Calculated properties

compound	symmetry	theory	remark	result
In-Ga compound In$_{2}$Ga	Cmcm, #63	DFT-LDA	-	volume 22.4 Å³ per atom
MnVC$_{2}$ (manganese vanadium carbide)	P$\bar{6}$m2, #187	DFT (PBEsol)	doubtful	mean Fermi velocity 2.388 10⁵ m/s